First-principles data

At the r2SCAN+rVV10 level, the ligand transfer F* + SiHCl3 → Cl* + SiHFCl2, which hands Cl to a top Zn atom (originally bonded to 4 F and 1 O) on fluorinated wurtzite ZnO(10-10), with 11.9 F per nm² (1.34 nm² cell) (remark: not checked against measurements; the surface is metastable, as it has a lower form) shows a ΔE of the deepest bound state found vs. the separated reactants of -1.67 eV.
According to HSE06-D3(BJ)//r2SCAN+rVV10, the ligand transfer F* + AlCl3 → Cl* + AlFCl2, which hands Cl to the added Al atom (originally bonded to 5 F) on α-AlF3(01-12) with one added AlF3 unit (1.92 nm² cell) (remark: not checked against measurements) has a ΔE of the deepest bound state found vs. the separated reactants of -2.68 eV and a reaction energy from the strongest-bound state located to the separated products of 2.75 eV.